First-principles data

Task: estimate the r2SCAN+U result for NaBa15Cu8O24 (C2).
Answer: bulk modulus 85 GPa